Simulation summary

surface reaction N2H4* → NH2NH* + H* over Ru(10-15) at a chd coverage of 1.2 per nm², 1.69 nm² cell, chd: 1,3-cyclohexadiene | rev-vdW-DF2 (remark: this method missed its lab check on clean surfaces' barriers; the clean surface's cell may differ in width) | ΔETS relative to the clean surface (gas-phase reference for both): 0.41 eV
the reaction Ir(EtCp)(chd)* → Ir(cyclo[CH2CHCHCHCHCH])(EtCp)* + H* on Ir(111) precovered with 1.2 (EtCp) per nm², 1.61 nm² cell, chd: 1,3-cyclohexadiene | RPBE//rev-vdW-DF2 | ΔETS relative to the clean surface (gas-phase reference for both): 0.63 eV
the reaction SiH4* → SiH3* + H* on Mo(321) precovered with 6.3 I per nm², 1.11 nm² cell | RPBE//rev-vdW-DF2 (remark: the clean surface's value is doubtful) | ΔETS relative to the clean surface (gas-phase reference for both): 1.39 eV
reaction Co(tmeda)Cl2* → Co(tmeda)Cl* + Cl* on Co/Si-terminated CoSi(100) precovered with 14.1 Si per nm², 1.56 nm² cell, tmeda: tetramethylethylenediamine | rev-vdW-DF2 (remark: this method missed its lab check on clean surfaces' barriers; the surface itself rearranges; the clean surface was searched harder than the layer; it binds differently on the clean surface) | ΔETS relative to the clean surface (gas-phase reference for both): 1.42 eV